optPBE-vdW gives C1 Ge2 in I4₁/amd, #141 a volume of 15.9 Å³/atom.